Simulation summary

crystal  symmetry  system  functional  result
Hf3ZrCN3  Pm-3m  -0.8% biaxial strain in the (110) plane  r2SCAN  average DOS within approximately ±0.2 eV of the Fermi level 0.266 states/eV per atom; strain energy 2.776 meV/atom; direction-averaged in-plane stress σip (positive for tension) -4.698 GPa
Cu1 Ni1 Sc1 Y1  #216  -  r2SCAN  average DOS within approximately ±0.2 eV of the Fermi level 0.701 states/eV per atom; mean magnitude of the group velocity on the Fermi surface 4.921 10⁵ m/s; directionally averaged bare plasma frequency 5.357 eV; ⟨ρλ⟩ (orientational average) 9.235 10⁻¹⁶ Ω m²
Co5 Fe4  #139  -  rVV10  average DOS within approximately ±0.2 eV of the Fermi level 0.981 states/eV per atom; spin polarization ratio near the Fermi energy -13.43 %; largest local magnetic moment (spin contribution) 2.468 μ_B
Ba1 Ni1 Sb2 V1  #119  -  LDA  average DOS within approximately ±0.2 eV of the Fermi level 0.634 states/eV per atom; spin polarization ratio near the Fermi energy 58.28 %; largest local magnetic moment (spin contribution) 1.225 μ_B
S1 Se3 Te1 Zn5  #160  -  r2SCAN  average DOS within approximately ±0.2 eV of the Fermi level 0.151 states/eV per atom
LaAuSeTe  R-3m  on the lattice of LaAgSeTe  PBEsol  average DOS within approximately ±0.2 eV of the Fermi level 0.053 states/eV per atom
PtCu6Zn  P4/mmm  -  PBEsol  average DOS within approximately ±0.2 eV of the Fermi level 0.292 states/eV per atom; GH 60.28 GPa; E_VRH 162.2 GPa; single-crystal elastic constant C11 290.8 GPa; single-crystal elastic constant C12 90.91 GPa; single-crystal elastic constant C13 148.3 GPa
LaGa3Al4  P4/mmm  -  PBEsol  average DOS within approximately ±0.2 eV of the Fermi level 0.415 states/eV per atom
Hf2 N1 Sc1  #194  -  LDA  average DOS within approximately ±0.2 eV of the Fermi level 1.037 states/eV per atom
Au1 Cu1 Ge2 Sr1  #119  -  HSE06  average DOS within approximately ±0.2 eV of the Fermi level 0.274 states/eV per atom
VNbMoP3  R3  -  HSE06  average DOS within approximately ±0.2 eV of the Fermi level 0.395 states/eV per atom
NiSi2  Fm-3m  +2.25% shear strain between [110] and [001]  PBEsol  average DOS within approximately ±0.2 eV of the Fermi level 0.301 states/eV per atom; mean magnitude of the group velocity on the Fermi surface 6.435 10⁵ m/s; strain energy 1.543 meV/atom; shear stress component 1.747 GPa